Calculated properties

formula	symmetry	system	functional	remark	result
tantalum nitride TaN	P6̄2m	Cl_{N} center, 1 in every 18 substituted	DFT (r2SCAN)	-	energy of substitution 6.61 eV
cobalt gallium germanide Co₄Ga₃Ge	P4/mmm	Ir_{Co} center (8-fold site), 1 in every 16 substituted	PBEsol+DMFT	-	largest paramagnetic-state d-shell local moment at long times 0.326 μB; largest equal-time local magnetic moment of any d shell 1.382 μB
Ti4VN4	I4/m	Mn substituting for V, 1 in 4	DFT-PBEsol	-	energy of substitution 1.10 eV
ilmenite-type ZnSnO₃	-	(101̄1) surface, 17.5 Å slab	vdW-DF-C09	-	electron affinity χ 5.35 eV
SrCO₃	Imm2	Si_{C} center, 1 in every 8 substituted	GW (G0W0@r2SCAN)	-	calculated max. energy gap near E_F 6.116 eV; calculated E_gap (HOMO-LUMO) 6.116 eV
Hf₅VAg₄ intermetallic	Cmmm	-	hybrid DFT (HSE06)	-	density of states within about 0.4 eV of the Fermi energy 0.407 states/eV per atom; spin polarization near E_F 12.19 %; maximum site-projected spin moment 2.661 μB
Sc2ZrGa2	-	(101) film, about 12 Å thick (on the ordered crystal's own axes), with Sn for the outermost Ga	DFT (r2SCAN)	-	calculated band gap 0.00 eV
Mo2S3Se	P1	-	HSE06+D3	-	crystallographic density D_x 5.563 g/cc; ⟨d_NN⟩ 2.399 angstrom; average distance from Se to its 3 nearest neighbors 2.503 angstrom
K2TlAsCl6	R3	neutral Tl-on-K antisite (site 1 of 2), 30-atom cell	DD-r2SCANH	-	calculated max. energy gap near E_F 3.748 eV; calculated E_gap (HOMO-LUMO) 3.748 eV
ZnCd2In3P3Se3	Cm	-	hybrid DFT (HSE06)	-	orientationally averaged effective hole mass (harmonic average) 0.212 m_e; mixing energy relative to CdInPSe and ZnInPSe in the R3m structure -1.23 meV atom⁻¹
hafnium tantalum silicide Hf₂Ta₃Si₄	P2₁/c	(010) surface, 10.2 Å slab	r2SCAN+SOC	doubtful: it includes the strain energy of another functional's geometry	γ_surf 2.65 J m-2
ordered Ge₀.₄₃₇₅Si₀.₅₆₂₅	Cm	neutral V_{Si} center (site 3 of 9), 48-atom supercell, Si-rich conditions	PET-OMat-S (machine-learned potential)	-	defect formation enthalpy ΔH_f 2.90 eV
4H-SnS2	P63mc	B substituting for Sn, 1 in 8	rev-vdW-DF2	-	total spin magnetic moment of the cell 1.001 μB; maximum site-projected spin moment 0.203 μB
RuIr5	P4/mmm	(110) surface, 7.6 Å film	DFT (LDA)	-	density of states within about 0.2 eV of the Fermi energy 1.325 states/eV per atom
cesium silver copper oxide Cs₂AgCuO₄	Amm2	-	DFT (r2SCAN)	-	lattice parameter a 5.722 angstrom; b 5.232 angstrom; unit-cell edge length c 12.39 angstrom
Ag2In	I41/amd	(101) surface, 8.2 Å film	DFT (r2SCAN)	-	γ_surf 0.85 J m-2